We ran transition-state theory on HSE06-D3(BJ)//r2SCAN+rVV10 (no better than guessing on published processes) on the initial uptake of MoO2Cl2 after the inhibitor butanethiol (100 Pa; a full layer wherever it stays) on amorphous WO3 (a proxy for native W oxide) versus amorphous HfO2 at OH surface densities of 4.1 and 6.7 nm⁻² respectively (precursor pressure of 10 Pa) (remark: r2SCAN+rVV10 missed its lab check on sticking probabilities; first steps on ideal surfaces, not a film's selectivity; one patch of a glass that a learned potential made; the limits are for a further step that takes 1 s or no time; this approach missed its lab check on selectivity; uptake on oxidised W is rough) and found that its lower limit of log10 of the uptake rate on oxidized W over that on HfO2 at 250 °C is -1.9, its lower limit of log10 of the uptake rate on oxidized W over that on HfO2 at 400 °C is -2.5, its upper limit of log10 of the uptake rate on oxidised W over that on HfO2 at 250 °C is 2.6 and its upper limit of log10 of the uptake rate on oxidised W over that on HfO2 at 400 °C is 2.4.